Computed values

PtS-type PtO, compare: mixture by RPBE → E_g (RPBE) 0.00 eV; vs lab value: PtO (phase not stated): band gap 1.3 eV (anodic passive film on the metal)
RbLiTeO3 (R3m) by r2SCAN, static, by perturbation theory → static powder SHG coefficient 3.11 pm/V, static second-harmonic d coefficient for like polarizations in the most favorable direction 5.55 pm/V
NaCaBi (Pnma, no. 62) by r2SCAN → ΔH_f -0.8 eV/atom
ullmannite-type PdSbTe by r2SCAN, from the optical spectrum → conduction-electron plasma energy 3.70 eV